Simulation summary

[r2SCAN] InAl2SnS6 [C2/c]: In 5s orbital occupancy per atom = 0.9, occupied In 5s band center relative to the Fermi level = -7.30 eV, In 5p orbital occupancy per atom = 1.5, Al 3p orbital occupancy per atom = 1.6, Sn 5s orbital occupancy per atom = 1.5, occupied Sn 5s band center relative to the Fermi level = -6.67 eV
[r2SCAN+rVV10 shifted to the HSE06 gap] Cs2Rh2NpS6 [C2/m]: refractive index n for 589 nm light polarised normal to (001) = 2.59, n (E ∥ b, λ = 589 nm) = 3.17, na(589 nm) = 3.18
[r2SCAN+rVV10 shifted to the HSE06 gap] AmBrCl₂ [Pm]: calculated excess of the optical onset over the energy gap = 0.01 eV, photon energy at which the direct absorption coefficient reaches 10 μm⁻¹ = 2.51 eV, direct absorption coefficient at 589 nm = 0.00 per μm, ideal PCE at 0.5 μm absorber thickness (direct transitions only) = 12.1 %
[r2SCAN+U shifted to the HSE06 gap] LiV4OF11 [P1]: calculated excess of the optical onset over the energy gap = 0.23 eV, photon energy at which the direct absorption coefficient reaches 10 μm⁻¹ = 2.27 eV, direct absorption coefficient at 589 nm = 0.00 per μm, ideal PCE at 0.5 μm absorber thickness (direct transitions only) = 16.6 %
[r2SCAN with spin–orbit coupling] Fe₈CrNb₃ [R3m]: orbital contribution to the Cr magnetic moment with spins oriented along the c axis = -0.031 μB, chromium orbital moment m_orb for S ∥ a = -0.031 μB
[r2SCAN+rVV10] NaTc2O2Cl6 [Immm]: cell volume per atom = 19.5 A^3/atom
[r2SCAN] GaNiFe₂ [F-43m]: bulk modulus B0 = 178 GPa
[r2SCAN] ZnSr₃Si₂ [P2₁/c]: VB1–VB2 splitting = 0.00 eV